Task: estimate the PBEsol result for ordered TaAs₀.₅P₀.₅ (space group #44) (+1.6% (100) biaxial strain).
Answer: elastic strain energy 8.193 meV atom⁻¹ and avg. in-plane stress (+ = tension) 5.080 GPa

Q: What does r2SCAN give for K2Se3 (space group Cmc21)?
A: The directionally averaged hole effective mass (harmonic mean) is 1.617 m0.

Task: estimate the PBEsol result for GeSb₂S₄ (space group #119) (external pressure of 1 GPa).
Answer: cell length a 5.391 Å, unit cell dimension c 10.64 Å, D_calc 4.769 g/cm^3, mean distance to the closest neighbouring atom 2.666 Å and avg. 1NN shell distance (S site) 2.688 Å

Task: estimate the PBE result for MoAl₃ (space group #139) (uniaxial ε_[110] = +1.6%, ε_⊥ = 0).
Answer: near-Fermi-level density of states (DOS, window half-width ≈ 0.2 eV) 0.817 states/eV per atom, mean Fermi velocity ⟨v_F⟩ 2.850 10⁵ m/s, elastic strain energy 3.552 meV atom⁻¹ and uniaxial stress σ (positive in tension) 4.470 GPa

Q: What does PBEsol give for MgZn3S2Se2 (space group P3m1) (+1% uniaxial strain along [1-100])?
A: The cell length a is 3.950 Å, the unit cell dimension c is 12.94 Å, the D_calc is 4.232 g/cm^3, the mean distance to the closest neighbouring atom is 2.393 Å, the shortest S–neighbor distance in the first coordination shell is 2.329 Å and the maximum first-shell bond length around sulfur is 2.451 Å.

Task: estimate the PBE+D3(BJ) result for diarsenic triselenide (space group #12).
Answer: average electron effective mass 0.21 m0
Experiment gives As2Se3 (phase not stated) an electron mass of 0.36 m_e.

Q: What does revPBE give for MnFe₂Ni₉ (space group #123) (+1.5% (110) biaxial strain)?
A: The magnetic moment per atom is 1.21 μ_B/atom.

Q: What does PBEsol give for Pb₃Hf₂SnO₉ (space group #6) (remark: doubtful: it relaxed to a cell whose proportions differ from the given one's by over 8%)?
A: The formation energy from the elements is -2.28 eV atom⁻¹.

Task: estimate the r2SCAN result for rocksalt cerium monotelluride.
Answer: magnetic moment per atom 0.55 μ_B/atom

Task: estimate the MACE-MPA-0+D3(BJ) (machine-learned potential) result for LiScAlNbO₆ (space group #6).
Answer: formation energy from the elements -2.98 eV atom⁻¹

Task: estimate the PBE result for TiSi₂C₂Sn (space group #156) (remark: doubtful).
Answer: spin polarization ratio near the Fermi energy 36.48 %

Q: What does revTPSS give for Cr3GaB4 (space group Pmmm) (+3.6% biaxial strain in the (001) plane)?
A: The atomic volume is 9.0 A^3/atom.

Task: estimate the PBEsol result for ZrSi2 (space group Fddd) (on the lattice of TiSi2).
Answer: mean distance to the closest neighbouring atom 2.513 Å and mean Zr-site bond distance (CN = 10) 2.663 Å

Q: What does PBE give for InHgO (space group #123) (lattice fixed to that of InNaO)?
A: The near-Fermi-level density of states (DOS, window half-width ≈ 0.2 eV) is 0.393 states/eV per atom.

Q: What does r²SCAN+D3(BJ) give for ordered WS₀.₅Se₁.₅ (space group #12) (+3% (100) biaxial strain)?
A: The maximum first-shell bond length around selenium is 2.563 Å and the relative change in the (100) interplanar spacing is -1.162 %.

Task: estimate the PBEsol result for magnesium metasilicate (space group #12) (uniaxial ε_[010] = +2.25%, ε_⊥ = 0).
Answer: directionally averaged hole effective mass (harmonic mean) 2.634 m0, elastic strain energy 5.141 meV atom⁻¹ and uniaxial stress σ (positive in tension) 7.132 GPa

Task: estimate the PBE+D3(BJ) result for ordered MoS₁.₂₅Te₀.₇₅ (space group #6).
Answer: calculated lowest direct band-gap energy E_dir 1.030 eV

Task: estimate the r²SCAN+rVV10 result for V₂SiN₂S₂ (space group #187) (-1.6% (0001) biaxial strain).
Answer: elastic strain energy 10.27 meV atom⁻¹ and avg. in-plane stress (+ = tension) -9.149 GPa

Q: What does rev-vdW-DF2 give for CrGaS2Br2 (space group Pmm2)?
A: The maximum atom-resolved spin moment is 2.840 μ_B.

Task: estimate the r2SCAN result for In₃Ga₃As₅Sb (space group #6) (remark: doubtful: it includes the strain energy of another functional's geometry).
Answer: formation energy from the elements -0.35 eV atom⁻¹

Task: estimate the HSE06 result for an ultrathin sheet of hafnium(IV) sulfide.
Answer: calculated E_g 2.00 eV

Task: estimate the PBE result for A15 vanadium-gallium (+2% (001) biaxial strain).
Answer: D_calc 6.632 g/cm^3, mean distance to the closest neighbouring atom 2.416 Å, shortest Ga–neighbor distance in the first coordination shell 2.662 Å, maximum first-shell bond length around gallium 2.707 Å and relative change in the (001) interplanar spacing -2.340 %
Experimentally, unstrained V3Ga (Pm-3n) has a density of 6.64 g/cm³ (x-ray lattice parameters).

Q: What does PBE+D3(BJ) give for AlB₃N₄ (space group #44) (external pressure of 2 GPa)?
A: The maximum first-shell bond length around nitrogen is 1.565 Å and the volumetric change is -5.482 %.

Q: What does vdW-DF give for ordered Zr₀.₂₅Ti₀.₇₅O₂ (space group #65)?
A: The directionally averaged hole effective mass (harmonic mean) is 2.533 m0.

Task: estimate the LDA result for RuCoAl2 (space group Fm-3m).
Answer: mean Fermi velocity ⟨v_F⟩ 4.516 10⁵ m/s

Q: What does PBEsol give for Li₂ZnTiH₈ (space group #2)?
A: The formation energy from the elements is -0.21 eV atom⁻¹.

Q: What does PBE give for Sr₂Ag₅Zn₅ (space group #183) (under biaxial strain of +1.5% in the (0001) plane, other dimensions fixed)?
A: The avg. in-plane stress (+ = tension) is 1.788 GPa.

Task: estimate the SevenNet-0 (machine-learned potential) result for ordered HfGe₀.₅Si₁.₅ (space group #5).
Answer: shear modulus (VRH average) 50.04 GPa and aggregate Young's modulus Y (VRH) 133.2 GPa

Task: estimate the MACE-MPA-0 (machine-learned potential) result for ordered Ga₀.₅Al₀.₅Sb (space group #160) (external pressure of 0.5 GPa).
Answer: atomic volume 29.6 A^3/atom

Q: What does PBEsol give for CuAu-I-type MnNi (external pressure of 6 GPa)?
A: The magnetic moment per atom is 0.00 μ_B/atom.

Task: estimate the LAK result for perovskite gadolinium scandium oxide (under biaxial strain of +3% in the (001) plane, other dimensions fixed).
Answer: magnetic moment per atom 1.40 μ_B/atom

Q: What does HSE06 give for Pb₂MgS₂Se (space group #156) (lattice fixed to that of Pb₂CdS₂Se)?
A: The calculated E_g is 1.16 eV.